Calculated properties

r2SCAN+rVV10 predicts that the etch step NF3(g) → F (on 1 Ti) + F (on 2 Ti) + NF (on 1 O), which frees NOF, with the surface's Ti-O and Ti-O parted (NF3 breaking its N-F bond) on adsorbate-free anatase TiO2(101) (cell area 1.16 nm²) (remark: not checked against measurements) has a reactant adsorption energy before reaction (negative means binding) of -0.44 eV and a ΔE from the separated reactants to the product of -3.90 eV.
rev-vdW-DF2 predicts that the reaction Cu(P(CH3)3)(Cp)* → Cu(P(CH3)3)* + (Cp)* on Cu(111) (remark: this method missed its lab check; no saddle, as the path falls straight to the products) has a proposed-path barrier height above the adsorbed initial state of 0.03 eV and a peak energy of the proposed reaction pathway with respect to the gaseous reactant of -1.68 eV.
transition-state theory on r2SCAN+rVV10 gives the etch step (*Ge)3GeCl + HCl(g) → (*Ge)2GeCl2 + *GeH (HCl breaking the Ge-Ge back bond) on H-covered Ge(111) with one adatom bound to each topmost Ge (in-plane cell area of 1.25 nm²) (remark: this method missed its lab check on barriers) a base-10 logarithm of the reaction rate in s⁻¹ per unoccupied site, starting from the gaseous reactant at 1 Torr and 25 °C of -27.2, a base-10 logarithm of the reaction rate in s⁻¹ per unoccupied site, starting from the gaseous reactant at 1 Torr and 250 °C of -14.2, a base-10 logarithm of the reaction rate in s⁻¹ per unoccupied site, starting from the gaseous reactant at 1 Torr and 600 °C of -7.2, a common logarithm of the rate coefficient in s⁻¹ for crossing the barrier from the adsorbed state at 25 °C of -21.3 and a common logarithm of the rate coefficient in s⁻¹ for crossing the barrier from the adsorbed state at 250 °C of -7.0.
r2SCAN gives the Si_Ru-O_i pair in Ru (space group P6_3/mmc, No. 194) (96-atom host supercell) a Si–O separation in the most stable configuration found of 1.67 angstrom.
optB86b-vdW predicts that 1L MgBr2 sliding on 1L ZrSe2 in parallel orientation from AbC-AbC to AbC-BcA stacking (stacking sequence read from the bottom up, capital letters denote anions, lattice-matched by strain) (remark: not checked against measurements) has a lattice constant a of 3.786 angstrom, a Δ(V_vac,top − V_vac,bottom) of -58.3 mV and an out-of-plane 2D switchable polarisation (magnitude of ΔP_z/2) of 0.258 pC/m.
a mean-field microkinetic model on rev-vdW-DF2 (worse than guessing on published processes) gives thermal ALD of NiAl on Al-terminated NiAl(100) from Ni(EtCp)2, then Al(CH3)3 (doses: 10 Pa for 2 s then 100 Pa for 10 s, with 5 s purges) (remark: this model missed its lab check; the model has no sink for the precursor's carbon, so any that stays limits growth; saturation is unsure, as dense layers rebuild the surface; no growth of NiAl, with solid C favoured; that may be false, as this functional puts deposition too far uphill) a net GPC (Al, 100 °C) of 0.0054 atoms/nm², a net GPC (Ni, 100 °C) of 0.0053 atoms/nm², a net GPC (Al, 200 °C) of 0.00 atoms/nm² and a net GPC (Ni, 200 °C) of 0.00 atoms/nm².
RPBE//rev-vdW-DF2 gives the reaction CH3CH* + O* → CH2CH* + OH* on the Rh(100) surface (remark: not checked against measurements) a reaction energy with each species adsorbed separately of -0.25 eV.
DD-RSH-CAM predicts that a W dopant on a Hf site in ordered Hf0.5Zr0.5O2 (space group Cmmm, No. 65) (remark: a charge may not be stable; the carriers may be the host's own) has a lowest charge state that is stable of -3 e.
HSE06 gives C on In's site in InAlP2 (space group P-4m2) (with the pure elements as reservoirs) (remark: not checked against measurements) a formation energy (E_F = E_g/2) of 4.79 eV, a stable charge state q at midgap E_F of 1 e, a charge-state +1 formation energy (E_F at the VB maximum) of 3.66 eV, a charge-state 0 formation energy (E_F at the VB maximum) of 5.06 eV and a charge-state -1 formation energy (E_F at the VB maximum) of 6.57 eV.
ωB97M-V/SMD//B3LYP-D4 gives the aqueous cleavage of the Si-Si bond of Si(OH)3-SiH2PH2 (a cluster model of phosphorus-doped silicon) by HF (extra explicit waters: 3, etchant: 1 M, mechanism: associative) (remark: this method missed its lab check) an electronic energy of the exit-channel complex relative to the separated-reactant asymptote of -165.8 kJ/mol.
r2SCAN predicts that one boron atom captured by a single vacancy in Zr (space group P6_3/mmc, No. 194) (B adjacent to 6 Zr) has a partial charge on boron from Bader analysis of -2.18 e and a V_Bader(B) of 16.5 Å^3.
r2SCAN gives an O atom (bonded to 4 Zn; 3.26 Å from the defect) at an O vacancy (charge 0; the missing O was bonded to 1 In and 3 Zn; nearest metals Zn at 1.3 Å, Zn at 1.5 Å, Zn at 2.1 Å, In at 2.6 Å and In at 3.4 Å) in a-InZnO (In:Zn = 1:5) (remark: not checked against measurements; a learned potential made the glass; includes a lasting rearrangement of the glass; with the core hole its sign may differ) an O 1s XPS binding energy shift (initial-state approximation) referenced to the mean of all O sites in the defect-free film of 0.35 eV and a change in the atom's initial-state O 1s binding energy on introducing the defect of 0.18 eV.